First-principles data

RPBE gives a single adatom of Cu on Co(0001) with one quarter of its top-layer sites taken by Al (remark: not checked against measurements; the added element's arrangement is assumed) a surface migration energy by the hopping mechanism, easiest direction of 0.301 eV.
r2SCAN+rVV10 predicts that the reaction Si-O + HF → Si-F + H-O of one molecule with one Si-O bond in amorphous SiOCN with 11 at.% H (Si40O40N18C10H14 model) (local environment of one bond selected as typical: 1.62 Å long, 3 O and 1 N on the attacked Si, 2 Si on the outgoing O, whose other bond lies at 120° to it, in the pre-reaction complex) (remark: the glass is a bond-switching model) has an internuclear distance r between the attacked silicon and the leaving oxygen of 1.62 Å, a distance from the molecule-derived F to the attacked Si site of 3.86 Å, a F–H distance (F from the molecule, H the transferred atom) of 0.95 Å and a distance d(O–H) between the leaving and transferred atoms of 2.88 Å.
DFT-LDA gives rutile TiO2 with 2 Al for Ti and 1 O vacancy in 8 formula units (lowest arrangement found, (101) film clamped to the lattice of RuO2, space group P1, the ideal rutile cell's axes, single domain at 0 K and fixed strain) (remark: the same calculation in r2SCAN+rVV10 missed its lab check; undoped rutile TiO2 comes out much too soft) an out-of-plane εr between E = −1 and +1 MV/cm of 58.6, an induced polarization along the film normal at E = 1 MV/cm (stiffer bias polarity) of 5.02 μC/cm2 and an out-of-plane Wst at 1 MV/cm (stiffer field polarity) of 2.48 J/cm³.
r2SCAN meta-GGA gives the asymmetric 48.9° grain boundary (1 -4 0)/(-10 -2 7) (Σ51) in fcc Rh (remark: not checked against measurements) a grain-boundary energy γGB of 1.63 J m-2.
LC-ωPBE-D3(BJ)/SMD//B3LYP-D4 gives the breaking of the Y-O bond in a cluster model of Y2O3, YCl2(H2O)-OY(OH)2(H2O), on reaction with HF in the aqueous phase (3 additional explicit waters, etchant concentration 1 mol/L, via initial coordination of the entering group to the metal) (remark: this method missed its lab check; includes the metal's uptake of water; the metal may hold too few waters; forms with a further bridge, which can be much lower, were left out) a G_rel of the product complex (25 °C, reference: infinitely separated reactants) of -93.4 kJ/mol.
optB88-vdW//rev-vdW-DF2 gives SiHI2 adsorbed on the (10-12) facet of NbSi2 with Si as the terminating layer (remark: the same calculation in rev-vdW-DF2 missed its lab check; some starts fell apart, so it may be short-lived) a formation energy taking HI(g), SiH4(g) and H2(g) as reference states of -2.62 eV.
detailed balance with unit sticking on rev-vdW-DF2 predicts that Mo(N(CH3)2)4 adsorbed on Mo(321) (remark: this method missed its lab check on binding energies; some starts fell apart, so it may be short-lived) has a log10(kd/s⁻¹) for desorption at 200 °C of -23.7, a log10(kd/s⁻¹) for desorption at 300 °C of -15.7 and a log10(kd/s⁻¹) for desorption at 400 °C of -10.2.
r2SCAN meta-GGA gives polar orthorhombic (Pca21) Hf0.5Zr0.5O2 ((111) film, εxx = εyy = 0%, single SQS cell (Hf16Zr16O64)) (remark: not checked against measurements) a lattice constant a of 5.265 Å, a unit-cell parameter b of 5.052 Å and a lattice constant c of 5.078 Å.